Simulation summary

Ta6Nb6Pd3Pt in R3 by mBEEF → density of states within about 0.4 eV of the Fermi level 1.011 states/eV per atom
Pd4 Se1 in Fdd2, no. 43 by HSE → density of states within about 0.4 eV of the Fermi level 0.413 states/eV per atom
In4 Rb1 in I4/mmm, no. 139, neutral indium vacancy (V(In)) (5-fold site), periodic cell with 25 atoms by r²SCAN → density of states within about 0.4 eV of the Fermi level 0.395 states/eV per atom
ScPd5In2 in I4/mmm, neutral N interstitial, 32-atom cell by DFT-LDA → density of states within about 0.4 eV of the Fermi level 0.341 states/eV per atom
CoGa2 in P4/mmm by AM05 → density of states within about 0.4 eV of the Fermi level 0.523 states/eV per atom
Ag1 In4 Ni1 in P4/mmm, no. 123, neutral nickel-on-indium antisite (Ni(In)), periodic cell with 24 atoms by rev-vdW-DF2 → density of states within about 0.4 eV of the Fermi level 0.492 states/eV per atom
Fe2ZnAl in P4/mmm, neutral Zn-on-Fe antisite, 32-atom cell by HSE → density of states within about 0.4 eV of the Fermi level 0.275 states/eV per atom, spin polarisation near the Fermi level -24.33 %, largest spin moment on one atom 3.037 μB
Co2Hf3Ge4 in C2/m, Si substituting for Ge (3-fold site), 1 in 16 by r2SCAN+rVV10 (remark: doubtful: the cells may be in different spin or electronic states, so their differences needn't come from the stated change) → density of states within about 0.4 eV of the Fermi level 0.397 states/eV per atom, net spin moment of the cell 6.62 μB
C5 Hf4 Zr1 in I4/mmm, no. 139, neutral hafnium self-interstitial (Hf(i)), periodic cell with 50 atoms by GGA-PBEsol → density of states within about 0.4 eV of the Fermi level 0.178 states/eV per atom
Pt2PdNi5 in R3m, Ag substituting for Ni (site 1 of 5), 5% Ag by GGA-PBEsol → density of states within about 0.4 eV of the Fermi level 1.423 states/eV per atom, spin polarisation near the Fermi level -59.61 %, net spin moment of the cell 16.12 μB, largest spin moment on one atom 0.789 μB
NbWV2S8 in P3m1 by rVV10 → density of states within about 0.4 eV of the Fermi level 0.414 states/eV per atom, spin polarisation near the Fermi level -21.11 %, largest spin moment on one atom 0.837 μB
Ca1 Ir1 Ni1 in C2/m, no. 12, neutral calcium vacancy (V(Ca)), periodic cell with 36 atoms by r²SCAN → density of states within about 0.4 eV of the Fermi level 0.738 states/eV per atom
Rh4 Ru1 V3 in Amm2, no. 38 by r²SCAN (remark: doubtful: a missing or small moment may come from starting with too little spin, or none) → density of states within about 0.4 eV of the Fermi level 0.964 states/eV per atom
Al4 Cu3 La2 Pt1 in P-4m2, no. 115, thallium incorporated on the aluminum sublattice (Tl(Al)) (site 2 of 3), 1-in-16 replacement by GGA-PBEsol → density of states within about 0.4 eV of the Fermi level 0.648 states/eV per atom
Cu5 Ge1 in C2/m, no. 12, neutral germanium-on-copper antisite (Ge(Cu)) (site 2 of 3), periodic cell with 36 atoms by r2SCAN+D3(BJ)-ATM → density of states within about 0.4 eV of the Fermi level 0.280 states/eV per atom
Co2 Ru5 in R-3m, no. 166, nickel incorporated on the ruthenium sublattice (Ni(Ru)) (site 3 of 3), 20% Ni doping by rMS-RPBEl → density of states within about 0.4 eV of the Fermi level 1.139 states/eV per atom, spin polarisation near the Fermi level -9.87 %, net spin moment of the cell 3.364 μB, largest spin moment on one atom 1.809 μB